DFT results

PBEsol ΔSCF on r2SCAN+rVV10 geometries run on clean anatase TiO₂(101) surface, F atom (bonded to C; one of 7 alike) of intact adsorbed octafluorocyclobutane, coverage 0.86 per nm² (remark: its lab check passed, but had no case like this) finished: F 1s core ionization energy (relative to the vacuum level of the surface with no adsorbate, calibrated using one experimental peak) = 694.12 eV